First-principles data

| formula | method | remark | result |
|---|---|---|---|
| Cu/Co(2 ML)/Rh(111) (single adatom, pseudomorphic film) | PBEsol | the added element's arrangement is assumed | shortest distance to an Co atom at the transition state of the lowest-barrier hop 2.29 Å; height above the topmost atom of the clean surface at the saddle point of the lowest-barrier hop 1.67 Å; QTAIM (Bader) charge at the saddle point of the lowest-barrier hop -0.08 e; magnitude of the adatom's Hirshfeld spin moment at the transition state of the lowest-barrier hop 0.06 μ_B |
| a single Ti adatom on Co(0001) under 3% of biaxial tension | RPBE | - | adatom–Co bond length (shortest) at the most stable site 2.27 Å; Δz from the clean surface's topmost atom, at the most stable binding site 1.67 Å; Bader charge in the most favourable adsorption site 0.92 e; size of the adatom's Hirshfeld spin moment at its lowest-energy binding site 1.18 μ_B |